hybrid DFT (HSE06) predicts that MgCd3Se3S (R3m) (remark: doubtful: it includes the strain energy of another functional's geometry) has an energy of mixing from MgCd3S4 and MgCd3Se4 in the P-43m structure of 4.532 meV/atom.